Simulation summary

DFT (PBEsol) predicts that HfTaSiGe (space group Pm, #6) has an average Ta-site bond length (7 nearest neighbors) of 2.710 Å.